Q: What does ωB97M-V//r2SCAN+rVV10 give for pyridine adsorbed on AlN(0001), with OH on three in four of the top Al atoms and H2O on the rest (coverage 1.00 × 10¹⁴ cm⁻², molecular state) (remark: not checked against measurements; the slab has an unscreened polarization field; the surface is metastable, as it has a lower form)?
A: The energy of adsorption, negative when adsorption is favorable is -0.55 eV.

Task: estimate the DFT (r2SCAN) result for one impact of a neutral 35 eV Ar atom on Mo(110) with 0.5 ML O in threefold hollows, (2×1) (normally incident, offset 0.1 Å from the centre of the widest interatomic gap at the top, straight-line path 1.57 Å from one Mo 0.1 Å below the top and 1.60 Å from a second Mo 0.1 Å below the top, Ts = 0 K, at maximum projectile force) (remark: not checked against measurements; one trajectory, not a mean).
Answer: E_pot relative to the resting slab plus the isolated projectile 18.69 eV

Task: estimate the r2SCAN+rVV10 result for the band of the Si-H stretch of SiH bonded to Ge and two Si (one mode per cell) beside the reacting site before the step BH3(g) → BH2* + H* (at two bonded surface atoms (bare Ge and bare Ge)) on otherwise H-terminated Si(110) (cell covering 1.3 square nanometres).
Answer: band position (harmonic approximation) 2129 cm⁻¹, ν_anh (Morse estimate) 2048 cm⁻¹ and harmonic freq. (deuterated, H → D) 1531 cm⁻¹

Q: What does hybrid DFT (HSE06) give for monoclinic (P21/c) HfO2 with Mg on 3.12% of the cation sites, compensating vacancies on 1.56% of the O sites and uncompensated vacancies on 1.56% of the O sites (stress-free, one quasi-random Hf31MgO62 cell) (remark: not checked against measurements)?
A: The computed energy band gap (counting any defect levels) is 2.9 eV.

Task: estimate the RPBE ΔSCF on r2SCAN+rVV10 geometries result for a Cl atom (bonded to Mo, and to Ir of the surface; Cl-Mo 2.64 Å, Cl-surface Ir 2.43 Å) of intact adsorbed MoOCl4 on Ir(111), with a quarter layer of O in fcc hollows (2×2) (coverage 0.98 per nm²) (remark: its lab check passed, but had no case like this; at best metastable, as a reacted form is lower).
Answer: Cl 2p3/2 BE (vs. EF, one-point calibration to experiment) 197.90 eV

Q: What does LAK on r2SCAN geometries give for a Zn atom (with a share of the trapped electrons; neighbours O at 2.06 and 2.06 Å; nearest metal Ga at 2.95 Å; 4.62 Å from the defect) at an O vacancy holding one H (charge -1; as H on metal; the missing O was bonded to 2 In, 1 Ga and 1 Zn; nearest metals Zn at 1.9 Å, In at 2.3 Å, In at 2.3 Å, Ga at 2.5 Å and In at 3.4 Å) in amorphous phase of In-Ga-Zn-O with 1:2:1 cation stoichiometry (remark: such values missed their lab check; a learned potential made the glass; it may ionize in a larger cell; metals trap two of the electrons, and in HSE06 such forms are almost never as stable as charge +1)?
A: The C_Q (e²qQ/h) of ⁶⁷Zn is 29.6 MHz and the electric field gradient asymmetry parameter is 0.26.

Q: What does DFT (PBEsol) give for polar orthorhombic HfO2 (space group 29) with cation-site Y at 12.5% and compensating O vacancies on 3.12% of the O sublattice ((111) film with εxx = εyy = +2% in the film plane, one Hf28Y4O62 SQS supercell, all polar units switched together via the tetragonal phase) (remark: not checked against measurements)?
A: The energy barrier for polarization reversal is 31.6 meV per formula unit, the E_reversed − E_initial (dopants fixed in place) is 27.3 meV per formula unit and the Ps = ΔP/2 along the c axis is 37.0 μC/cm².

Task: estimate the PBEsol on r2SCAN geometries result for cadmium diffusing by the vacancy mechanism in Rh in Fm-3m (occupying the Rh lattice site, associated with a missing Rh atom) (remark: not checked against measurements).
Answer: barrier to long-range 3D migration 2.05 eV, highest saddle-point energy for solute jumps, relative to the most stable solute–vacancy pair 0.95 eV and solute–vacancy binding energy (positive = attractive) 0.31 eV

Task: estimate the HISS result for V_O with NH added, near the amorphous HfO2/amorphous In2O3 interface (in the amorphous HfO2, 0.0 Å away from interface 1) (remark: one site in one model; a metastable level in HSE06; the glass itself may hold the carrier; the passivant doesn't stay bonded at the defect; the defect moves or rebonds away from this site; a nearby site is lower; a lower state of another sort isn't counted; includes a wider rearrangement of the stack; its depth differs with its charge; the same calculation in HSE06 missed its lab check).
Answer: defect level (+5/+4) above EV of a-In2O3 2.90 eV

Task: estimate the DFT (r2SCAN) result for CaCd2Cu9 in P4/mbm.
Answer: lattice parameter a 8.313 Å and unit cell dimension c 5.009 Å

Q: What does rev-vdW-DF2 give for the band of the C-C stretch of CH bonded to two C and Ru (the highest in wavenumber of 5 such; 2 modes per cell) at the reacting site after the step RuCp2 → Ru(C5H5)* + C5H5* on adsorbate-free Ru(0001) (cell covering 1.0 square nanometres) (remark: the product may have lower forms)?
A: The d_avg of the bonds involved in the stretching mode is 1.431 Å.

Task: estimate the HSE06-D3(BJ)//r2SCAN+rVV10 result for the reaction O-SiH2(NHtBu)* + OH → O-SiH(NHtBu)(OH)* + H (ligand's substitution by a radical; following O-H* + SiH2(NHtBu)2 → O-SiH2(NHtBu)* + tBuNH2; the grafted Si is bonded to one O of the surface) on α-cristobalite SiO2(101) with 4.9 single silanols per nm² (1.63 nm² cell) (remark: not checked against measurements).
Answer: energy of the separated products relative to the separated reactants, at the best site found -1.92 eV

Q: What does DFT (r2SCAN) give for one impact of a neutral 15 eV Ar atom on rearranged form of amorphous Al2O3 with F (incident along the normal, aimed at a point 0.1 Å from the middle of the widest gap between the top atoms, on a line that passes 0.39 Å from Al 1.4 Å below the top and 1.55 Å from O 0.9 Å below the top, slab at 0 K, at the moment of the greatest force on the projectile) (remark: not checked against measurements; one trajectory, not a mean; a learned potential made the glass)?
A: The E_pot relative to the resting slab plus the isolated projectile is 9.17 eV.

Task: estimate the PBEsol on HSE06 geometries result for In on Sn's site next to interstitial H in rutile SnO2 in P42/mnm (charge +1, spin 1/2, about C1 symmetry, nucleus: Sn with 6 O at 2.04 to 2.09 Å, 4.91 Å from the atom with the most spin).
Answer: site spin magnetisation (Voronoi-cell integration) -0.001 electrons

Q: What does rev-vdW-DF2 give for the H-transfer step from adsorbed OC(O)CHC(O)O to the Pt(111) surface, OC(O)CHC(O)O* → OC(O)CC(O)O* + H* (remark: this method missed its lab check)?
A: The Ea from the adsorbed reactant is 0.79 eV.

Task: estimate the LAK with a full core hole on r2SCAN geometries result for an O atom (neighbours Ga at 1.91 Å (which has 5 O), In at 2.04 Å (5 O), In at 2.07 Å (5 O); 3.92 Å from the defect) at an O vacancy (charge +2; the missing O was bonded to 3 In and 1 Ga; nearest metals Ga at 1.8 Å, In at 2.1 Å, In at 2.1 Å, In at 2.6 Å and Ga at 3.8 Å) in amorphous In-Ga oxide (In:Ga = 2:1) (remark: such values missed their lab check; a learned potential made the glass; includes a lasting rearrangement of the glass).
Answer: O K-edge absorption onset shift relative to the same atom without the defect -0.13 eV and O K-edge absorption centroid shift relative to the same atom without the defect 0.08 eV